bare Ru(0001) surface relative to the β-Si3N4(0001) surface with OH and NH densities of 6.0 and 6.0 nm⁻², initial uptake of RuO4 with no inhibitor, p_precursor = 10 Pa by transition-state theory on rev-vdW-DF2//r²SCAN+rVV10 (no better than guessing on published processes) (remark: this method missed its lab check on sticking probabilities; first steps on ideal surfaces, not a film's selectivity; the limits are for a further step that takes 1 s or no time; the slab has a lower form; this approach missed its lab check on selectivity; uptake on Ru(0001) may be too high) → lower bound on log10 of the Ru(0001):hydroxylated Si3N4 uptake-rate ratio at 150 °C 13.4, lower bound on log10 of the Ru(0001):hydroxylated Si3N4 uptake-rate ratio at 250 °C 11.5, lower bound on log10 of the Ru(0001):hydroxylated Si3N4 uptake-rate ratio at 350 °C 10.1, upper limit of the base-10 logarithm of the rate of uptake on Ru(0001) relative to that on hydroxylated Si3N4 at 150 °C 25.0, upper limit of the base-10 logarithm of the rate of uptake on Ru(0001) relative to that on hydroxylated Si3N4 at 250 °C 23.4, upper limit of the base-10 logarithm of the rate of uptake on Ru(0001) relative to that on hydroxylated Si3N4 at 350 °C 22.2